First-principles data

| crystal | case | theory | remark | result |
|---|---|---|---|---|
| gaseous ZnMe2(thf) | name: dimethyl(tetrahydrofuran)zinc | PBE0-D3(BJ)//ωB97X-D3(BJ) | not checked against measurements | ionization energy without geometry relaxation 8.55 eV; AIE 7.52 eV |
| GaN(0001) surface with hydrogen adatoms | reaction GaCH3(g) + H* → GaH(CH3)* (insertion in a surface bond) at a surface Ga atom, H coverage of 3/4 monolayer, surface supercell of 1.05 nm² | HSE06-D3(BJ)//r2SCAN+rVV10 | not checked against measurements; other bonds change too | reaction energy relative to the separated reactants -2.35 eV |
| H3O⁺-mediated hydrolytic cleavage of the Si–Si bond in the silicon model cluster SiH(SiH3)2-SiH3 in aqueous acid | reactants plus 3 explicit H2O, etchant conc. 1 M, direct non-adduct route | ωB97M-V/SMD//B3LYP-D4 | this method missed its lab check; probably too high, as the hydronium must stay beside the bond | ΔG(separated reactants → reactant complex) at 25 °C 33.1 kJ mol⁻¹; ΔG‡ relative to separated reactants (Si-O forming, Si-Si breaking, 2 H transfers, 25 °C) 190.3 kJ mol⁻¹; relative Gibbs energy of the post-reaction complex (25 °C, separated reactants as zero) -4.9 kJ mol⁻¹ |
| the reaction TaI5(g) + 9/2 SiH3N(CH3)2(g) → TaSi2(s) + 9/2 CH3NCH2(g) + 5/2 SiI2(g) + 9 H2(g) | - | ωB97M-V with measured sublimation enthalpies and rev-vdW-DF2's formation energy of the solid | this method missed its lab check | ΔH_r at 298 K 7.38 eV |
| TiI4/hydroxylated m-HfO2(-111), OH density 2.3 nm⁻² terminal and 2.3 nm⁻² bridging | molecular adsorption, coverage 0.76 nm⁻² | HSE06-D3//r2SCAN+rVV10 | not checked against measurements; a bond of the surface opens | E_ads (negative for stable adsorption) -3.23 eV |
| amorphous InGaZnO_x (In/Ga/Zn molar ratio 2/2/1) | Ga atom (bonded to 4 O at 1.80 to 1.86 Å), defect-free, melt-quenched sample 6 | LAK on r2SCAN geometries | such values missed their lab check; a learned potential made the glass | ⁷¹Ga quadrupole coupling constant (C_Q) -16.5 MHz |
| dissociation of adsorbed CH3CNHCH2 into adsorbed CH3CNHCH and H on Ru(10-15) | - | harmonic transition-state theory on optB88-vdW//rev-vdW-DF2 | the same calculation in rev-vdW-DF2 missed its lab check on barriers | log10(k_1/s⁻¹), forward step, T = 200 °C 8.3; log10(k_1/s⁻¹), forward step, T = 300 °C 9.2; log10(k_1/s⁻¹), forward step, T = 400 °C 9.8; base-10 logarithm of the per-site reverse rate constant in s⁻¹ at 300 °C and unit coverages 5.8 |
| reaction Ni(tmeda)* → Ni* + tmeda* on Si-terminated NiSi2(111) | tmeda: tetramethylethylenediamine | rev-vdW-DF2 | this method missed its lab check | barrier height from the adsorbed reactant to the transition state 0.48 eV |
| dissociation of adsorbed CH3CHNH into adsorbed CH3CNH and H on Rh(111) | - | harmonic transition-state theory on rev-vdW-DF2 | this method missed its lab check on barriers | log10(k_1/s⁻¹), forward step, T = 200 °C 10.3; log10(k_1/s⁻¹), forward step, T = 300 °C 10.9; log10(k_1/s⁻¹), forward step, T = 400 °C 11.2; base-10 logarithm of the per-site reverse rate constant in s⁻¹ at 300 °C and unit coverages 6.1; log10 of the reactive sticking coefficient at 300 °C 0.0 |
| free pair of neutral oxygen and cadmium atoms | lowest-energy electronic solution found, interaction potential in units of the bare nucleus–nucleus Coulomb energy | scalar-relativistic r2SCAN | not checked against measurements | Coulomb screening function at an internuclear distance of 1.1 Å 0.00660; Coulomb screening function at an internuclear distance of 1.2 Å 0.00425; Coulomb screening function at an internuclear distance of 1.3 Å 0.00258; Coulomb screening function at an internuclear distance of 1.4 Å 0.00143; Coulomb screening function at an internuclear distance of 1.5 Å 0.000647; Coulomb screening function at an internuclear distance of 1.6 Å 0.000145 |
| Cl substituting for Ni at the (101) twin boundary in MnP-type NiSi | 0.99 solute atoms per nm² | RPBE | not checked against measurements; a lower structure may exist | segregation energy relative to the equivalent site in bulk NiSi (negative if bound), most stable site -2.42 eV |
| amorphous InGaZnO_x (In/Ga/Zn molar ratio 2/1/1) | Zn atom (neighbours O at 1.93, 2.00 and 2.02 Å; H at 1.70 Å; nearest metal Zn at 2.72 Å; 1.7 Å from the defect) at an O vacancy holding one H (charge -1; as H on metal; the missing O was bonded to 1 In, 1 Ga and 1 Zn; nearest metals Zn at 1.9 Å, In at 2.2 Å, Ga at 2.4 Å, Ga at 3.0 Å and Ga at 3.4 Å) | r2SCAN ΔSCF | not checked against measurements; a learned potential made the glass; metals trap two of the electrons, and in HSE06 such forms are almost never as stable as charge +1; includes a lasting rearrangement of the glass; without the cell's charged background, about 0.2 eV higher per unit of positive charge | ΔE_B(Zn 2p) with respect to the pristine-film Zn average 0.21 eV |
| m-ZrO2(-111) (clean) | reaction Hf(NMe2)4 → Hf(NMe2)3* + NMe2* (dissociative adsorption), in-plane supercell area 1.33 nm² | HSE06-D3(BJ)//r2SCAN+rVV10 | not checked against measurements | E_ads before reaction (negative = bound) -3.98 eV; reaction energy relative to the separated reactants -3.53 eV; reaction energy ΔE, separated reactants → product, at the most favorable site found -4.36 eV |
| amorphous phase of InGaZnO4 (3 K/ps quench) | O atom (of a hydroxyl; neighbours Ga at 1.97 Å (which has 4 O), In at 2.23 Å (5 O), In at 2.58 Å (6 O); H at 0.993 Å; 0.99 Å from the defect) at interstitial H (charge -1; as a hydroxyl; nearest metals Ga at 2.3 Å, Ga at 2.5 Å, In at 2.7 Å, In at 2.9 Å and Ga at 2.9 Å) | LAK ΔSCF on r2SCAN geometries | a learned potential made the glass; it may ionize in a larger cell; metals trap two of the electrons, and in HSE06 such forms are almost never as stable as charge +1; includes a lasting rearrangement of the glass; without the cell's charged background, about 0.2 eV higher per unit of positive charge | ΔE_B(O 1s) with respect to the pristine-film O average 1.67 eV |
| 4H-silicon carbide | Rh_Si, 4H, hex. Si site, net charge +1, 1E+20 defects/cc, excl. free-carrier scattering, orientation avg. | r2SCAN + T-matrix and Boltzmann transport | this method missed its lab check on dopants that give free carriers | κ_L (300 K, defect mass perturbation only) 183 W/m·K |
| zinc blende gallium(III) arsenide | Bi_As, neutral defects at 1e20 cm⁻³ | HSE06 (partly with r2SCAN force constants) + T-matrix and Boltzmann transport | the same calculation in r2SCAN missed its lab check | κ_L (300 K, boundary MFP 20 nm) 5.85 W/m·K; κ_L (300 K, boundary MFP 100 nm) 11.2 W/m·K; κ_L (300 K, boundary MFP 1000 nm) 18.2 W/m·K |